- Ca3MnO4 (C2/m): r2SCAN+U degree of spin polarisation of a current flowing in the best direction 0.0 %, maximal altermagnetic spin-splitting energy 0.00 eV, avg. altermagnetic splitting ΔE_avg 0.000 eV
- MnCu₃S₄ (P4̄3m): r²SCAN degree of spin polarisation of a current flowing in the best direction 0.0 %, maximal altermagnetic spin-splitting energy 0.00 eV, avg. altermagnetic splitting ΔE_avg 0.000 eV
- MnAlCl5 (C2/c): r2SCAN+U degree of spin polarisation of a current flowing in the best direction 0.0 %, maximal altermagnetic spin-splitting energy 0.00 eV, avg. altermagnetic splitting ΔE_avg 0.000 eV, stabilization energy of the best altermagnetic state over the best non-altermagnetic state -0.3 meV per magnetic atom
- nickelous oxide (NiO) (Fm3̄m): r2SCAN+U degree of spin polarisation of a current flowing in the best direction 0.0 %, maximal altermagnetic spin-splitting energy 0.00 eV, avg. altermagnetic splitting ΔE_avg 0.000 eV
- OsSrOF₄ (C2/c): r²SCAN degree of spin polarisation of a current flowing in the best direction 0.0 %, maximal altermagnetic spin-splitting energy 0.00 eV, avg. altermagnetic splitting ΔE_avg 0.000 eV, stabilization energy of the best altermagnetic state over the best non-altermagnetic state -0.3 meV per magnetic atom
- Cr₂LiF₆ (Pc): r2SCAN+U degree of spin polarisation of a current flowing in the best direction 0.0 %, maximal altermagnetic spin-splitting energy 0.00 eV, avg. altermagnetic splitting ΔE_avg 0.000 eV, stabilization energy of the best altermagnetic state over the best non-altermagnetic state -6.5 meV per magnetic atom
- TlMnZrF7 (Cmcm): r2SCAN+U degree of spin polarisation of a current flowing in the best direction 0.0 %, maximal altermagnetic spin-splitting energy 0.00 eV, avg. altermagnetic splitting ΔE_avg 0.000 eV
- VRbP₂S₇ (C2): r2SCAN+rVV10 degree of spin polarisation of a current flowing in the best direction 0.0 %, maximal altermagnetic spin-splitting energy 0.00 eV, avg. altermagnetic splitting ΔE_avg 0.000 eV
- Au₂Cu₃O₆ (C2): r²SCAN degree of spin polarisation of a current flowing in the best direction 0.0 %, maximal altermagnetic spin-splitting energy 0.00 eV, avg. altermagnetic splitting ΔE_avg 0.000 eV, stabilization energy of the best altermagnetic state over the best non-altermagnetic state -8.2 meV per magnetic atom
- Ba2NiCoO5 (C2): r²SCAN degree of spin polarisation of a current flowing in the best direction 0.0 %, maximal altermagnetic spin-splitting energy 0.00 eV, avg. altermagnetic splitting ΔE_avg 0.000 eV, stabilization energy of the best altermagnetic state over the best non-altermagnetic state -7.8 meV per magnetic atom
- NaCrF3 (Cc): r²SCAN degree of spin polarisation of a current flowing in the best direction 0.0 %, maximal altermagnetic spin-splitting energy 0.00 eV, avg. altermagnetic splitting ΔE_avg 0.000 eV, stabilization energy of the best altermagnetic state over the best non-altermagnetic state -24.2 meV per magnetic atom
- Cr₅CsS₈ (C2/m): r²SCAN degree of spin polarisation of a current flowing in the best direction 0.0 %, maximal altermagnetic spin-splitting energy 0.00 eV, avg. altermagnetic splitting ΔE_avg 0.000 eV